First-principles data

Pt3ISn2N (R3m) by PBEsol => mass per unit volume 11.13 g/cc, mean nearest-neighbour distance 2.230 Å, a-axis lattice constant 6.302 Å, c 12.54 Å, Pt-site bond distance averaged over the first neighbor shell 2.016 Å
HfZrS4 (P-3m1), -3% uniaxial strain along [1-100] by PBEsol => theoretical minimum direct band gap 1.286 eV
PbSiCSn (R3m), pressurized to 4.5 GPa by LDA => volume per atom 18.9 Å3/atom
InGa4As2Sb3 (I-4m2) by LDA => theoretical E_gap 0.00 eV
BiSb3SeTe5, two-dimensional crystal by LDA (remark: doubtful) => ionization potential 5.21 eV
ReSTe (R3m) by revTPSS (remark: doubtful: it includes the strain energy of another functional's geometry) => formation energy 0.01 eV atom⁻¹
ScRe6Ge6 (P6/mmm) by MACE-MPA-0 (machine-learned potential) => lowest optical phonon frequency at Γ (imaginary shown as negative) -51.77 cm^-1
SrPtGe3 (I4mm) by r2SCAN => N(E) within ~0.2 eV of EF 0.315 states/eV per atom
Fe6CoPt (P4/mmm), +3% biaxial strain parallel to (001) by PBEsol => magnetic moment per atom 2.27 μB per atom
Mo2VReS8 (P-6m2) by PBE+D3(BJ) (remark: doubtful) => spin polarization around the Fermi energy 4.40 %
InGaS3 (R32) by MACE-MPA-0 (machine-learned potential) => lowest optical phonon frequency at Γ (imaginary shown as negative) 57.57 cm^-1
Pt6GeSi2 (P-62m), -3% [11-20] uniaxial strain, lateral dimensions fixed by PBEsol => mean nearest-neighbour distance 2.418 Å, d_min(Pt–first shell) 2.339 Å, longest Pt–neighbour distance in the first coordination sphere 2.863 Å
ordered Ge0.625Si0.375 (P3m1), -1.6% [11-20] uniaxial strain by PBEsol (remark: without LO-TO splitting) => highest phonon wavenumber at q = 0 (without LO–TO splitting) 476 cm^-1
TaNbC (P3m1), -1.5% biaxial strain parallel to (11-20) by PBE => volume per atom 13.8 Å3/atom
Fe3Co5 (Pmm2), -1.6% biaxial strain parallel to (010) by PBEsol (remark: doubtful) => theoretical E_gap 0.00 eV
GaAlNP (Pmm2) by PET-OMat-S (machine-learned potential) => G_VRH 65.77 GPa, E_VRH 164.7 GPa